Within B2GP-PLYP-D3(BJ)//ωB97X-D3(BJ), the reaction V(OH)$_2$(g) + e⁻ → V(OH)⁺(g) + OH⁻(g) + e⁻ (remark: not checked against measurements) is found to have a thermochemical threshold E$_{th}$(0 K) of 10.26 eV.
the gas-phase reaction CH3C(CH3)O → CH3CO + CH3 was studied in r²SCAN+rVV10//PBE0-D3(BJ), where its enthalpy change for the reaction at 298 K equals 327.6 kJ/mol.
The reaction HfCp(NMe2)3 → C11H22HfN3* + H* (by C-H scission; HfCp(NMe2)3 = (cyclopentadienyl)tris(dimethylamido)hafnium) at a full inhibitor layer of ethanol (bound by EtOH → C2H5O* + ½ H2; 6.7 per nm²), less one molecule per cell, on pristine W(110) (1.48 nm² cell, gas at 10 Pa) was studied in transition-state theory on rev-vdW-DF2//r²SCAN+rVV10 (remark: not checked against measurements; its electronic state is in doubt; the inhibitors move aside, over an unknown barrier; the reference layer relaxed to a lower form; with estimated vibrations), where its k$_B$ T² d ln k/dT for the reaction from the adsorbed state at 250 °C equals 2.29 eV and its log10 of the surface reaction rate constant relative to the adsorbed state, k in s⁻¹, T = 250 °C equals -13.9.
the gas-phase dissociative ionization e⁻ + GeH(vinyl) → Ge(vinyl)⁺ + H + 2 e⁻ was studied in ωB97M-V//ωB97X-D3(BJ) (remark: not checked against measurements), where its thermochemical threshold E$_{th}$(0 K) equals 9.68 eV.
Within RPBE//rev-vdW-DF2, the reaction Ti(CH3)* → Ti* + CH3* on Si-terminated C49-TiSi2(021) (axes a < c < b) is found to have an energy barrier for the surface reaction from the adsorbed initial state of 1.24 eV.
Within DFT-r2SCAN, a Zn atom (bonded to 4 O; 3.11 Å from the defect) at an O vacancy holding two H (charge 0; as two H on metals; the missing O was bonded to 3 Ga; nearest metals Ga at 1.9 Å, Ga at 2.0 Å, Ga at 2.4 Å, Ga at 3.3 Å and Ga at 3.4 Å) in amorphous ternary oxide containing gallium and zinc in a mole ratio of 2 to 1 (remark: such values missed their lab check; a learned potential made the glass) is found to have a ⁶⁷Zn C_Q of 16.8 MHz and a η$_Q$ of 0.60.
Ta(NH$_3$)I$_4$* on the N-terminated ε-TaN(10$\bar{1}$1) surface was studied in RPBE//rev-vdW-DF2 (remark: the same calculation in rev-vdW-DF2 missed its lab check; some starts fell apart, so it may be short-lived), where its ΔE$_f$ [Ta(s), HI(g), NH$_3$(g), H$_2$(g) reference] equals -6.22 eV.
Within ωB97M-V//ωB97X-D3(BJ), gaseous Ni(CO)2(PH3) (name: dicarbonyl(phosphine)nickel) is found to have a C 2p character of the added electron's orbital in the geometry-optimised anion of 51 %, an O 2p character of the added electron's orbital in the geometry-optimised anion of 18 %, a P 3p character of the added electron's orbital in the geometry-optimised anion of 8 %, a H 1s character of the added electron's orbital in the geometry-optimised anion of 7 %, a proportion of the added electron's orbital lying outside the occupied shells of the free atoms at the optimized anion geometry of 16 % and a r$_{rms}$ of the extra electron's orbital in the relaxed anion of 2.4 angstrom.